Calculated properties

K3Ge13Si4 (space group Fd-3m)
functional: r²SCAN
bulk modulus: 48 GPa

tetragonal Th4PdAu (space group I422, #97)
functional: r²SCAN
mean atomic volume: 27 Å³/atom

hexagonal Th2Fe2I (space group P63/mmc, #194)
functional: r²SCAN
remark: the magnetic order is undecided
net magnetization: 0.0 μ_B/atom

monoclinic In2Al2SbAs3 (space group C2, #5)
functional: r2SCAN+rVV10
ρ: 4.90 g/cm³
E_compound − E_competing phases: 42 meV atom⁻¹
cohesive energy E_c: 3.50 eV per atom

monoclinic Pd9Ge2Te6 (space group Cm, #8)
functional: r²SCAN
mean atomic volume: 22 Å³/atom

Ag14In6Ga7RhO28 (space group P-3)
functional: r2SCANh
net magnetization: 0.0 μ_B/atom

monoclinic Zn4Ti3O10 (space group C2/c, #15)
functional: HSE06
mean atomic volume: 11 Å³/atom

tetragonal TiNb4S4(110) surface (space group I4/m, #87)
functional: r²SCAN
E_surf: 0.9 J/m2